Simulation summary

With r2SCAN, we obtain for Se substituting for Br in K2OsBr6 [Fm-3m] (1 in 24) a lattice parameter a of 10.35 Å, a mean nearest-neighbor distance d_NN of the dopant site of 2.245 Å and a volume change per atom of -0.023 %.